First-principles data

formula	symmetry	case	functional	remark	result
monoclinic C5Hf6O	No. 12	(010)-oriented surface, 9.8 Å slab	r2SCAN	doubtful	density of electronic states g(E) within roughly 0.2 eV on either side of the Fermi level 0.336 states/eV per atom
LiScI4	C2/m	sheet, 2 layers	HSE06+D3	doubtful	directionally averaged hole effective mass (harmonic mean) 0.725 mₑ
Ta3Mo	Pmma	(100) surface, 9.2 Å film	PBEsol	-	density of electronic states g(E) within roughly 0.2 eV on either side of the Fermi level 1.045 states/eV per atom
rhombohedral La2O6VZn	No. 148	(11-20)-oriented surface, 5.6 Å slab	PBEsol+SOC	doubtful: it includes the strain energy of another functional's geometry	surface energy 0.81 J/m2
monoclinic Au2Cu4Pt3	No. 12	neutral Pt vacancy (next to 3 Au, 6 Cu and 3 Pt), 36-site supercell	r2SCAN+SOC	-	density of electronic states g(E) within roughly 0.4 eV on either side of the Fermi level 0.442 states/eV per atom
orthorhombic Al6Mn	-	In incorporated on the Al sublattice (site 1 of 3), 1 in every 24 substituted	PBEsol	-	density of electronic states g(E) within roughly 0.4 eV on either side of the Fermi level 0.348 states/eV per atom
monoclinic CoS4Ti2	No. 12	(100)-oriented surface, 16.4 Å slab	PBEsol	-	density of electronic states g(E) within roughly 0.2 eV on either side of the Fermi level 0.714 states/eV per atom; spin polarization P close to the Fermi level 19.93 %; maximum atom-resolved spin moment 0.367 μ_B
TaSnSe2	P63/mmc	(11-20) surface, 5.1 Å film	PBEsol	-	vacuum work function 4.64 eV
tetragonal CaCoSi	No. 129	-	WC	-	density of electronic states g(E) within roughly 0.4 eV on either side of the Fermi level 0.608 states/eV per atom
TiV3O8	Pm	neutral V vacancy (site 1 of 3), 24-atom cell, from the pure elements	PBEsol	-	E_f 3.98 eV
tetragonal ordered PbS0.5Se0.5	No. 129	(101)-oriented surface, 12.3 Å slab	r2SCAN	-	ionization potential 4.72 eV
trigonal ordered In0.25Al0.75As0.125Sb0.875	No. 156	Sn incorporated on the Sb sublattice (site 6 of 7), 1 in every 28 substituted	PBEsol	doubtful: the moment doesn't fit the electron count, so bands are partly filled on this k-mesh	net μ_spin per cell 0.545 μ_B; maximum atom-resolved spin moment 0.047 μ_B